{"formula": "rhombohedral KAgO (potassium silver oxide)", "sg": "#160", "xc": "DFT (PBE)", "density of states within about 0.4 eV of the Fermi energy [states/eV per atom]": 0.315}
{"formula": "Hf3NbSi8", "sg": "C222", "xc": "DFT (PBE)", "density of states within about 0.4 eV of the Fermi energy [states/eV per atom]": 0.255}
{"formula": "hexagonal FeNiSn2 intermetallic", "sg": "#191", "xc": "PW91", "density of states within about 0.4 eV of the Fermi energy [states/eV per atom]": 0.669, "spin polarization around the Fermi energy [%]": -13.07, "maximum atom-resolved spin moment [μB]": 2.026}
{"formula": "orthorhombic WNbO4 (tungsten niobium oxide)", "sg": "#47", "case": "on the lattice of WIrO4", "xc": "DFT (PBE)", "remark": "doubtful: the average over energy may be far from the value at the Fermi level itself, and can even change the other way", "density of states within about 0.4 eV of the Fermi energy [states/eV per atom]": 0.627}
{"formula": "monoclinic CoNi3Si8 (cobalt nickel silicide)", "sg": "#12", "case": "-1% uniaxial strain along [010]", "xc": "DFT-LDA", "density of states within about 0.4 eV of the Fermi energy [states/eV per atom]": 0.196, "strain-induced change in total energy [meV/atom]": 0.899, "uniaxial stress (+ tensile, − compressive) [GPa]": -2.196}
{"formula": "orthorhombic MnS2 (manganese sulfide)", "sg": "#62", "xc": "DFT-LDA", "density of states within about 0.4 eV of the Fermi energy [states/eV per atom]": 0.566, "maximum atom-resolved spin moment [μB]": 1.891, "experiment": "MnS2 (pyrite, Pa-3): ordered moment = 5 μB (for Mn)"}
{"formula": "Ag2V3S6Te", "sg": "P-62m", "xc": "MS2", "density of states within about 0.4 eV of the Fermi energy [states/eV per atom]": 0.447}
{"formula": "orthorhombic NiS (nickel sulfide)", "sg": "#36", "xc": "DFT (PBEsol)", "density of states within about 0.4 eV of the Fermi energy [states/eV per atom]": 0.981}
{"formula": "monoclinic C1 N5 V6", "sg": "#10", "xc": "SCAN", "density of states within about 0.4 eV of the Fermi energy [states/eV per atom]": 0.764}
{"formula": "SnGe2O3", "sg": "P4/mmm", "xc": "r2SCAN meta-GGA", "density of states within about 0.4 eV of the Fermi energy [states/eV per atom]": 0.248}
{"formula": "orthorhombic Pb3ZrNb2O9 (lead zirconium niobium oxide)", "sg": "#65", "case": "+1.6% biaxial strain in the (001) plane", "xc": "DFT (PBEsol)", "density of states within about 0.4 eV of the Fermi energy [states/eV per atom]": 0.324, "strain-induced change in total energy [meV/atom]": 7.916, "half-trace of the in-plane stress tensor (compression negative) [GPa]": 5.567}
{"formula": "monoclinic PtCrO2 (platinum chromium oxide)", "sg": "#12", "xc": "r2SCAN meta-GGA", "density of states within about 0.4 eV of the Fermi energy [states/eV per atom]": 0.129, "maximum atom-resolved spin moment [μB]": 2.808}